ordered Mg0.5Zn0.5BeTe2 (I-4, tetragonal) was studied in HSE06 with spin-orbit coupling where it matters, at 300 K, where its hole density-of-states effective mass (HSE06) equals 0.72 mₑ.
Within r2SCAN meta-GGA, RbV3W6Si18N36 (P-6m2) is found to have a theoretical bandgap energy of 0.0 eV.
Within r2SCAN meta-GGA, Pa2Sc6C7 (Fm-3m) is found to have a shear modulus of elasticity of 86 GPa and an E-modulus of 216 GPa.
Within r²SCAN+rVV10, ordered ScTe0.5S0.5 (R3m, rhombohedral) is found to have a B0 of 89 GPa.
Within an optimally tuned hybrid, CaBe2P2 (P-3m1) is found to have a theoretical bandgap energy of 1.5 eV.
Within DFT (PBEsol), TlCu2Tb (Fm-3m, cubic) is found to have a shear modulus of elasticity of 39 GPa and an E-modulus of 104 GPa.
Within HSE06 hybrid DFT, Cu16Se3S5 (P1) is found to have a theoretical bandgap energy of 0.6 eV.
monoclinic cadmium hydroxide was studied in r2SCAN meta-GGA, where its shear modulus of elasticity equals 21 GPa and its E-modulus equals 56 GPa.
CrP2 (Cmc21) was studied in r2SCAN meta-GGA, where its crystal density equals 4.93 g/cm^3, its formation energy ΔEcp relative to the most competing phases equals 98 meV atom⁻¹, its cohesive energy Ec equals 3.75 eV per atom and its DOS at the Fermi level equals 0.08 per eV per atom.
ZnSiN2 (zinc silicon nitride) (Pmc2_1, orthorhombic) was studied in HSE06 hybrid DFT, where its theoretical bandgap energy equals 4.2 eV.
VAs (vanadium arsenide) (P6_3/mmc, hexagonal) was studied in r²SCAN+rVV10, where its B0 equals 110 GPa.
The (11-1) surface plane of RuCo2Sc8 (C2/m, monoclinic) (ISPIN = 1) was studied in r²SCAN+rVV10, where its surface energy equals 1.5 J/m^2.
Within r2SCAN meta-GGA, pyrochlore Ta2Sn2O7 is found to have a B0 of 166 GPa.
Ti2K2Si2O (I4/mmm, tetragonal) was studied in r2SCAN meta-GGA, where its crystal density equals 2.32 g/cm^3, its cohesive energy Ec equals 4.20 eV per atom and its DOS at the Fermi level equals 0.676 per eV per atom.
Within DFT (PBEsol), ZnIr (P-6m2, hexagonal) is found to have a mean atomic volume of 14 Å^3/atom.
CuSbS3 (R-3) was studied in r²SCAN+rVV10, where its heat of formation equals -0.2 eV per atom.
The (011) surface plane of Pa4Tl11LiF32 (P1, triclinic) was studied in r2SCAN meta-GGA (remark: perhaps lowered by a distortion), where its surface energy equals 0.2 J/m^2.
Within r2SCAN meta-GGA, Ir2Cr3KS8 (C2/m, monoclinic) (remark: the magnetic order is undecided) is found to have a net spin moment of 0.6 μB per atom.
Within r2SCAN meta-GGA, Al2BeCo3 (P-3m1, trigonal) is found to have a mean atomic volume of 10 Å^3/atom.
Sr2V2AsO3 (P2/c) was studied in r²SCAN, for its lowest face, where its surface energy equals 1.10 J/m^2 and its Φ equals 3.20 eV.
The (100) surface plane of AlBaGeN3 (P2_1, monoclinic) was studied in r2SCAN meta-GGA, where its IE (semilocal DFT) equals 3.32 eV and its depth of the conduction band minimum below the vacuum level in semilocal DFT equals -0.06 eV.
Er3Ru2GaGe2 (C2/m) was studied in r2SCAN meta-GGA, where its mean atomic volume equals 20 Å^3/atom.
Within r2SCAN meta-GGA, Al4Ru10Ti4CsSb2 (I4/mmm, tetragonal) is found to have a shear modulus of elasticity of 56 GPa and an E-modulus of 138 GPa.
RbAl7O2N6 (Cmc21) was studied in HSE06 hybrid DFT, where its theoretical bandgap energy equals 4.8 eV.